formula & case & method & remark & ⁶⁷Zn quadrupole coupling C_Q (eQV_zz/h) [MHz] & electric-field-gradient (EFG) asymmetry η \\
\hline
amorphous InGaZnO$_4$ & Zn atom (bonded to 4 O; 3.28 Å from the defect) at interstitial H (charge -1; as H on metal; nearest metals In at 1.9 Å, In at 2.0 Å, Zn at 3.3 Å, Zn at 3.3 Å and Ga at 3.3 Å) & DFT (r2SCAN) & such values missed their lab check; a learned potential made the glass; usually not the lowest form at this charge; the sign means little, as η is near 1 & -8.9 & 0.97 \\